Calculated properties

[r²SCAN] Cr2MnGaC (P4/mmm, #123): mean atomic volume = 12.7 A^3/atom
[r²SCAN] Co5Ni3 (Pn-3m, #224): mean atomic volume = 10.9 A^3/atom
[r²SCAN] TiPd3Si3 (Cmc2_1, #36): mean atomic volume = 14.4 A^3/atom
[r²SCAN] CaNi4Ga2 (P42/mnm): mean atomic volume = 14.0 A^3/atom